{"compound": "amorphous Ga-Zn-O with Ga:Zn = 5:1", "system": "O atom (bonded to 3 Ga; to 4 Ga without the defect; 2.88 Å from the defect) at an O vacancy with one H 3.9 Å away (charge -1; as H on metal; the missing O was bonded to 2 Ga and 2 Zn; the metals nearest to the vacant site are Ga at 1.4 Å, Ga at 1.7 Å, Ga at 2.1 Å, Ga at 3.0 Å and Ga at 3.6 Å)", "method": "r²SCAN", "remark": "such values missed their lab check; a learned potential made the glass; metals trap two of the electrons", "nuclear quadrupole coupling constant C_Q of ¹⁷O [MHz]": 4.63, "quadrupole asymmetry parameter η": 0.28}
{"compound": "amorphous InGaZnO_x (In/Ga/Zn molar ratio 10/1/1)", "system": "O atom (bonded to 4 In; 3.11 Å from the defect) at interstitial H (charge -1; as H on metal; nearest metals In at 1.8 Å, Zn at 2.2 Å, In at 2.8 Å, In at 3.2 Å and In at 3.2 Å)", "method": "LAK on r²SCAN geometries", "remark": "such values missed their lab check; a learned potential made the glass; usually not the lowest form at this charge; includes a lasting rearrangement of the glass", "nuclear quadrupole coupling constant C_Q of ¹⁷O [MHz]": 1.38}
{"compound": "amorphous InGaZnO_x (In/Ga/Zn molar ratio 3/2/1)", "system": "O atom (bonded to 1 Ga and 2 Zn; to 1 Ga and 3 Zn without the defect; 2.61 Å from the defect) at interstitial H (charge -1; as H on metal; nearest metals Zn at 1.6 Å, In at 1.9 Å, In at 2.8 Å, Ga at 3.1 Å and In at 3.4 Å)", "method": "LAK on r²SCAN geometries", "remark": "such values missed their lab check; a learned potential made the glass; usually not the lowest form at this charge; includes a lasting rearrangement of the glass", "nuclear quadrupole coupling constant C_Q of ¹⁷O [MHz]": 3.76}
{"compound": "amorphous Ga-Zn-O with Ga:Zn = 1:5", "system": "O atom (bonded to 1 Ga and 2 Zn; 3.50 Å from the defect) at an O vacancy holding one H (charge +1; as H on metal; the missing O was bonded to 1 Ga and 3 Zn; nearest metals Ga at 1.8 Å, Zn at 2.0 Å, Zn at 2.5 Å, Zn at 2.7 Å and Ga at 3.2 Å)", "method": "r²SCAN", "remark": "such values missed their lab check; a learned potential made the glass", "nuclear quadrupole coupling constant C_Q of ¹⁷O [MHz]": 3.91, "quadrupole asymmetry parameter η": 0.28}
{"compound": "amorphous In-Ga-O with In:Ga = 1:2", "system": "O atom (bonded to 1 In and 2 Ga; 3.22 Å from the defect) at an O vacancy (charge 0; the missing O was bonded to 1 In and 2 Ga; nearest metals Ga at 1.7 Å, In at 1.8 Å, Ga at 2.4 Å, Ga at 3.4 Å and Ga at 3.4 Å)", "method": "r²SCAN", "remark": "such values missed their lab check; a learned potential made the glass; it may ionize in a larger cell", "nuclear quadrupole coupling constant C_Q of ¹⁷O [MHz]": 4.67, "quadrupole asymmetry parameter η": 0.43}
{"compound": "amorphous InGaZnO_x (In/Ga/Zn molar ratio 4/1/1)", "system": "O atom (bonded to 2 In and 1 Ga; 3.38 Å from the defect) at an O vacancy (charge +2; the missing O was bonded to 2 In and 1 Zn; nearest metals Zn at 1.9 Å, In at 1.9 Å, In at 2.3 Å, In at 3.1 Å and In at 3.2 Å)", "method": "r²SCAN", "remark": "such values missed their lab check; a learned potential made the glass", "nuclear quadrupole coupling constant C_Q of ¹⁷O [MHz]": 5.39, "quadrupole asymmetry parameter η": 0.57}
{"compound": "amorphous In-Zn-O with In:Zn = 1:3", "system": "O atom (bonded to 4 Zn; 3.01 Å from the defect) at an O vacancy holding one H (charge +1; as H on metal; the missing O was bonded to 1 In and 3 Zn; nearest metals Zn at 1.8 Å, In at 2.1 Å, Zn at 2.5 Å, Zn at 2.6 Å and Zn at 2.9 Å)", "method": "HSE06 on r²SCAN geometries", "remark": "such values missed their lab check; a learned potential made the glass", "nuclear quadrupole coupling constant C_Q of ¹⁷O [MHz]": -1.81}
{"compound": "amorphous InGaZnO_x (In/Ga/Zn molar ratio 2/1/3)", "system": "O atom (bonded to 2 In and 2 Zn; 2.92 Å from the defect) at an O vacancy holding one H (charge -1; as H on metal; the missing O was bonded to 1 In and 3 Zn; nearest metals Zn at 2.0 Å, Zn at 2.2 Å, In at 2.2 Å, Zn at 2.4 Å and Zn at 3.2 Å)", "method": "HSE06 on r²SCAN geometries", "remark": "such values missed their lab check; a learned potential made the glass; it may ionize in a larger cell; metals trap two of the electrons, and in HSE06 such forms are almost never as stable as charge +1; the sign means little, as η is near 1", "nuclear quadrupole coupling constant C_Q of ¹⁷O [MHz]": 2.56}
{"compound": "amorphous Ga-Zn-O with Ga:Zn = 2:1", "system": "O atom (bonded to 2 Ga and 2 Zn; 2.47 Å from the defect) (the higher in coupling of 2 such) at an O vacancy with one H 2.5 Å away (charge -1; as H on metal; the missing O was bonded to 2 Ga and 2 Zn; the metals nearest to the vacant site are Zn at 1.6 Å, Ga at 2.1 Å, Ga at 2.2 Å, Zn at 2.4 Å and Ga at 3.6 Å)", "method": "HSE06 on r²SCAN geometries", "remark": "such values missed their lab check; a learned potential made the glass; metals trap two of the electrons", "nuclear quadrupole coupling constant C_Q of ¹⁷O [MHz]": -2.71}
{"compound": "amorphous In-Ga-O with In:Ga = 1:1", "system": "O atom (bonded to 3 Ga; 3.95 Å from the defect) at an O vacancy holding two H (charge +2; as one H on metal and a hydroxyl; the missing O was bonded to 2 In and 2 Ga; nearest metals Ga at 2.0 Å, In at 2.3 Å, Ga at 2.3 Å, In at 3.0 Å and In at 3.3 Å)", "method": "LAK on r²SCAN geometries", "remark": "such values missed their lab check; a learned potential made the glass", "nuclear quadrupole coupling constant C_Q of ¹⁷O [MHz]": 5.22}
{"compound": "amorphous InGaZnO_x (In/Ga/Zn molar ratio 1/4/1)", "system": "O atom (bonded to 1 In, 2 Ga and 1 Zn; 2.96 Å from the defect) at an O vacancy holding one H (charge -1; as H on metal; the missing O was bonded to 3 Ga; nearest metals Ga at 1.7 Å, Ga at 1.7 Å, Ga at 1.7 Å, Ga at 3.5 Å and Ga at 3.7 Å)", "method": "r²SCAN", "remark": "such values missed their lab check; a learned potential made the glass; metals trap two of the electrons, and in HSE06 such forms are almost never as stable as charge +1", "nuclear quadrupole coupling constant C_Q of ¹⁷O [MHz]": 2.29, "quadrupole asymmetry parameter η": 0.72}
{"compound": "amorphous In-Ga oxide (In:Ga = 1:5)", "system": "O atom (bonded to 3 Ga; 2.85 Å from the defect) at interstitial H (charge -1; as a hydroxyl; nearest metals Ga at 2.6 Å, Ga at 2.6 Å, Ga at 2.8 Å, Ga at 2.8 Å and In at 3.0 Å)", "method": "HSE06 on r²SCAN geometries", "remark": "such values missed their lab check; a learned potential made the glass; the structure isn't a minimum in HSE06; metals trap two of the electrons, and in HSE06 such forms are almost never as stable as charge +1; includes a lasting rearrangement of the glass", "nuclear quadrupole coupling constant C_Q of ¹⁷O [MHz]": 6.31}
{"compound": "amorphous In-Ga-O with In:Ga = 2:1", "system": "O atom (bonded to 4 In; 3.69 Å from the defect) at an O vacancy holding one H (charge +1; as H on metal; the missing O was bonded to 2 In and 1 Ga; nearest metals Ga at 1.9 Å, In at 2.1 Å, In at 2.7 Å, In at 3.3 Å and In at 3.5 Å)", "method": "r²SCAN", "remark": "such values missed their lab check; a learned potential made the glass; the sign means little, as η is near 1", "nuclear quadrupole coupling constant C_Q of ¹⁷O [MHz]": -1.90, "quadrupole asymmetry parameter η": 0.97}
{"compound": "amorphous In-Zn oxide (In:Zn = 1:2)", "system": "O atom (bonded to 1 In and 3 Zn; 2.57 Å from the defect) at an O vacancy with one H 2.5 Å away (charge -1; as H on metal; the missing O was bonded to 1 In and 3 Zn; the metals nearest to the vacant site are In at 1.6 Å, Zn at 1.8 Å, Zn at 1.8 Å, Zn at 2.1 Å and In at 3.4 Å)", "method": "LAK on r²SCAN geometries", "remark": "such values missed their lab check; a learned potential made the glass; it may ionize in a larger cell; metals trap two of the electrons, and in HSE06 such forms are almost never as stable as charge +1", "nuclear quadrupole coupling constant C_Q of ¹⁷O [MHz]": 2.04}
{"compound": "amorphous InGaZnO_x (In/Ga/Zn molar ratio 2/1/2)", "system": "O atom (bonded to 2 In and 1 Ga at 1.88 to 2.20 Å), quenched sample no. 6, free of defects", "method": "LAK on r²SCAN geometries", "remark": "such values missed their lab check; a learned potential made the glass", "nuclear quadrupole coupling constant C_Q of ¹⁷O [MHz]": 3.79}
{"compound": "amorphous In-Zn oxide (In:Zn = 5:1)", "system": "O atom (bonded to 4 In; 3.67 Å from the defect) at interstitial H (charge -1; as H on metal; nearest metals In at 1.7 Å, In at 1.8 Å, In at 2.7 Å, Zn at 3.4 Å and Zn at 3.6 Å)", "method": "r²SCAN", "remark": "such values missed their lab check; a learned potential made the glass; usually not the lowest form at this charge", "nuclear quadrupole coupling constant C_Q of ¹⁷O [MHz]": -2.13, "quadrupole asymmetry parameter η": 0.74}